Compound	Symmetry	System	Functional	Remark	Result
Np2Te5	P42/nmc	+1% uniaxial strain along [110]	PBEsol	-	mean transverse strain -0.365 %
Zn8IrCu3	Pm-3m, No. 221	-	PBEsol	without LO-TO splitting	top optical phonon 222 cm-1
HMgOF	Pmn21, No. 31	-	LDA	doubtful: it includes the strain energy of another functional's geometry	energy of formation -2.75 eV/atom
CuCsSe	Cmcm, No. 63	-	PBEsol0	-	calculated smallest direct gap 3.313 eV
AuC2N3	Cmcm	-	HSE06+D3(BJ)	doubtful	hole mass (harmonic mean over directions) 0.663 m_e
Sr6AlInO2	Fm-3m	+1.5% biaxial strain in the (001) plane	PBEsol	-	calculated band gap 0.00 eV
Co21Ga2B6	Fm-3m	at 4 GPa	PBEsol	-	net moment 0.67 μB/atom
Zn5Hg2S7	I-4m2, No. 119	(001)-plane biaxial strain: -3%	Stillinger-Weber (force field)	-	volume 20.7 Å³/atom
Cu2Ni5Cr	I4/mmm, No. 139	-	MACE-MPA-0 (machine-learned potential)	-	lowest optical phonon at the zone centre (negative if imaginary) 139.5 cm⁻¹
Pb5In7	Pmm2, No. 25	-	PBEsol	-	density of states within about 0.4 eV of the Fermi level 0.462 states/eV per atom
hafnium silicon selenide (HfSiSe)	P4/nmm, No. 129	(100)-plane biaxial strain: +2%	PBEsol	without LO-TO splitting	top optical phonon 325 cm-1
Sn2FeBa3O9	P-3m1, No. 164	-	r2SCAN	-	density of states within about 0.4 eV of the Fermi level 0.111 states/eV per atom; spin polarisation near the Fermi level 83.73 %; largest spin moment on one atom 3.519 μB
ordered Sn0.1Ge0.1Si0.8	Imm2, No. 44	-	HSE06	-	calculated band gap 0.82 eV
RuRh2Ga3	P4/mmm	-	r2SCAN	-	volume 13.5 Å³/atom
Zn2Fe2LaC	P4/mmm, No. 123	-	r2SCAN	-	energy of formation -0.09 eV/atom
NiPt4Fe5	Pmmm, No. 47	(001)-plane biaxial strain: +3.6%	PBEsol	-	lattice constant a 2.759 Å; lattice constant b 3.808 Å; lattice constant c 12.98 Å; density 13.61 g/cm³; mean distance to the nearest neighbour 2.554 Å; shortest distance from Ni to its first shell of neighbours 2.495 Å